Simulation summary

amorphous indium gallium zinc oxide with an atomic ratio of In:Ga:Zn = 1:1:2, Zn atom (bonded to 3 O and 1 H; to 4 O without the defect; 1.98 Å from the defect) at an O vacancy holding two H (charge +2; as one H on metal and a hydroxyl; the missing O was bonded to 1 In and 3 Zn; nearest metals Zn at 2.0 Å, Zn at 2.0 Å, In at 2.1 Å, Zn at 2.4 Å and Zn at 3.6 Å) by HSE06 on r²SCAN geometries (remark: such values missed their lab check; a learned potential made the glass) => QCC C_Q for Zn-67 38.8 MHz
amorphous gallium zinc oxide with an atomic Ga:Zn ratio of 1:2, Zn atom (bonded to 3 O; to 4 O without the defect; 2.43 Å from the defect) at an O vacancy holding one H (charge +1; as H on metal; the missing O was bonded to 1 Ga and 3 Zn; nearest metals Ga at 1.8 Å, Zn at 1.9 Å, Zn at 2.4 Å, Zn at 3.0 Å and Zn at 3.2 Å) by r²SCAN (remark: such values missed their lab check; a learned potential made the glass) => QCC C_Q for Zn-67 51.7 MHz, asymmetry parameter η of the electric field gradient tensor 0.76
the gas-phase reaction GeH2F2 → GeH2F + F by ωB97M(2)//PBE0-D3(BJ) => bond-breaking enthalpy at 298 K 541.0 kJ mol⁻¹
bare Ru(0001) surface, reaction MoO2Cl2 → MoO2Cl* + Cl* at a full inhibitor layer of ethanol (bound by EtOH → C2H5O* + ½ H2; 5.7 per nm²), cell footprint 1.57 nm², gas pressure set to 10 Pa by transition-state theory on r²SCAN+rVV10 (remark: not checked against measurements; from a constrained structure, not a true saddle; the adsorbed precursor is ionized, so this holds only at about one per cell; the inhibitors move aside, over an unknown barrier; the top may be a constrained point on the way into the layer; with estimated vibrations) => log10 of the pre-exponential factor for the reaction from the adsorbed state in s⁻¹ at 400 °C 12.2, log10 of the rate constant from the adsorbed state in s⁻¹ at 400 °C 7.4
gas-phase dissociative ionization e⁻ + SiH(NHMe) → Si(NHMe)⁺ + H + 2 e⁻ by PBE0-D3(BJ)//ωB97X-D3(BJ) (remark: not checked against measurements) => thermodynamic threshold energy at 0 K 9.82 eV
Cl in place of one Ni atom 4.4 Å below the Ni-terminated δ-Ni2Si(100) surface, axes b < a < c by r²SCAN+rVV10 on rescaled rev-vdW-DF2 geometries (remark: the same calculation in rev-vdW-DF2 missed its lab check on pure metals; the clean slab may be magnetic; metastable, as a structure with a displaced host atom lies lower) => substitution energy with Cl referenced to HCl(g) − ½ H₂(g) and Ni to ferromagnetic bulk Ni 5.48 eV
gaseous Zn(iPr), name: isopropylzinc by ωB97M-V without VV10//ωB97X-D3(BJ) (remark: not checked against measurements) => mean static electronic polarizability ⟨α⟩ 12.6 Å^3
a-Al₂O₃ with a surface OH coverage of 7.2 per nm², reaction Mo(C6H6)2 → Mo(C6H6)* + C6H6 at a full inhibitor layer of bis(dimethylamino)dimethylsilane (bound by SiMe2(NMe2)2 + H* → SiC4H12N* + C2H7N; 1.8 per nm²), supercell area of 1.11 nm² by HSE06-D3(BJ)//r²SCAN+rVV10 (remark: not checked against measurements; a structure isn't fully relaxed; one patch of a glass that a learned potential made; the slab has a lower form) => energy of the separated products relative to the separated reactants 1.98 eV